Simulation summary

orthorhombic CuSbF2Br2 (#31) was studied in PBEsol0, where its theoretical band gap equals 2.73 eV.